Calculated properties

[r2SCAN] PbCdSSe in P3m1, no. 156, -1% uniaxial strain along [11-20]: volume per atom = 24.9 Å3/atom
[PBE] Hg4Zn4S7Se in P3m1, no. 156, -3% uniaxial strain along [0001]: volume per atom = 23.6 Å3/atom